With r2SCAN+U, we obtain for Cr3F7 in No. 11 a net magnetic moment of 0.00 μB/atom. Calculations on NiMnS2 in No. 166 with r2SCAN meta-GGA yield a largest atomic moment of 4.19 μB, a magnetisation of 0.56 T and a lead of parallel spins over the best other order of 2 meV per magnetic atom. With DFT (PBE), we obtain for Li2CrMoF8 in Cmmm a formation energy of -2.60 eV/atom. With HSE06 hybrid DFT, we obtain for Rb2AgIrBr6 in No. 166 a computed band gap of 2.34 eV. With r2SCAN meta-GGA, we obtain for defect chalcopyrite ZnGa2Se4 a density of 5.10 g/cm³, an energy above competing phases of -26 meV/atom and a cohesive energy of 3.24 eV/atom. As measured, it has a density of 5.21 g/cm³ (defect chalcopyrite, structure uncertain). With r2SCAN+rVV10, we obtain for Na2BaSn in No. 194 a volume of 37.2 Å³/atom. With an optimally tuned hybrid (PBE-based, with a spin-orbit correction), we obtain for LiSrAlF6 in No. 216 a computed excess of the least direct gap over the band gap, by the optimally tuned hybrid of 0.00 eV. Calculations on FeVSbO6 in No. 102 with r2SCAN+U yield a computed least direct gap of 1.66 eV. With r2SCAN meta-GGA, we obtain for EuYAl2O6 in No. 26 a net magnetic moment of 0.60 μB/atom. With r2SCAN meta-GGA, we obtain for cubic double perovskite Ba2LuOsO6 an energy given off on taking up CO2 of 1.27 eV per molecule and a mass that the first step takes up as CO2 of 10.0 %. With HSE06 hybrid DFT, we obtain for Cs2MnO2 in No. 139 a net magnetic moment of 0.00 μB/atom. With r2SCAN meta-GGA, we obtain for NH4I in P-43m a formation energy of -0.48 eV/atom. In the lab, NH4I (Fm-3m) shows a formation enthalpy of -201.4 kJ/mol, or -0.3479 eV/atom (298 K). With r2SCAN, harmonic, we obtain for AgBiTe2 in R-3m (element: Ag) a lowest optical phonon at Γ (negative if imaginary) by r2SCAN of 48 cm⁻¹, a highest phonon at Γ without the LO shift by r2SCAN of 117 cm⁻¹, a lowest phonon among the waves that double the cell (negative if imaginary) by r2SCAN of -39 cm⁻¹, a most imaginary phonon (negative, or 0 if there is none) by r2SCAN of -39 cm⁻¹ and a top of the phonon spectrum by r2SCAN of 135 cm⁻¹. With DFT (PBE), we obtain for NaTl-type LiCd a volume of 19.1 Å³/atom. Calculations on dolomite-type MnSn(BO3)2 with DFT (PBE) yield a computed band gap of 1.49 eV. Calculations on Cs4BSe2I3 in No. 10 with r2SCAN meta-GGA yield a net magnetic moment of 0.00 μB/atom.